Simulation summary

| Compound | Space group | Case | Theory | Near-Fermi-level density of states (DOS, window half-width ≈ 0.4 eV) [states/eV per atom] | DOS spin polarization near EF [%] | Total magnetic moment per cell [μB] | Maximum local spin moment [μB] |
|---|---|---|---|---|---|---|---|
| Ba2ZrFeO6 | I4/mmm, #139 | neutral vacancy on the O sublattice (V_{O}), 30-atom host supercell | GAM | 0.123 | 86.23 | 14 | 3.885 |